First-principles data

Calculations on HNEt2 adsorbed on α-cristobalite SiO2(101) with 2.4 OSiMe3 and 2.4 OH per nm² (molecular adsorbate, areal density 0.61 nm⁻²) with rev-vdW-DF2//r2SCAN+rVV10 (remark: not checked against measurements; distant slab atoms move, so it may depend on the cell's size; one of several forms of this termination) yield a ΔE_ads (negative means binding) of -0.77 eV.